NbAu<sub>2</sub>Ag (P4/mmm) | mBEEF | volume: 17 Å3/atom
Ag₂WNbTa₂ (Cmmm) | hybrid DFT (HSE06) | volume: 18 Å3/atom
In2Sn (C2/m) | HSEsol (remark: doubtful: it relaxed to a cell whose proportions differ from the given one's by over 8%) | volume: 26 Å3/atom
Ta<sub>2</sub>CO (P4/mmm) | MACE-MPA-0 (machine-learned potential) | volume: 11 Å3/atom
Hf2P2TeSe (Imm2) | hybrid DFT (HSE06) | volume: 20 Å3/atom
SrCoGa (P4/nmm) | DFT-PBEsol | volume: 22 Å3/atom
TaVN<sub>2</sub> (Cmc2<sub>1</sub>) | DFT-PBEsol | volume: 10 Å3/atom
Al2BP2As (P3m1), -1.5% biaxial strain in the (10-10) plane | WC | volume: 18 Å3/atom
ordered GaTe<sub>0.5</sub>S<sub>0.5</sub> (P6<sub>3</sub>mc), at 2 GPa | r²SCAN+D3(BJ) | volume: 24 Å3/atom
PtCu3 (Pm-3m) | mBEEF | volume: 12 Å3/atom
ordered Zn<sub>0.75</sub>Cd<sub>0.25</sub>Se (Amm2) | DFT (r2SCAN) | volume: 25 Å3/atom
Na2CdCl2Br2 (I4/mmm) | DFT-PBEsol | volume: 28 Å3/atom
NaIrSSe (R3m) | DFT-PBEsol | volume: 23 Å3/atom
PtPd<sub>3</sub>Mn<sub>4</sub> (I4/mmm) | hybrid DFT (HSE06) | volume: 15 Å3/atom
CsBeAs (P63/mmc) | vdW-DF3-opt1 | volume: 26 Å3/atom
TlInZnSiTe<sub>4</sub> (I222), +0.5% uniaxial strain along [100] | HISS | volume: 31 Å3/atom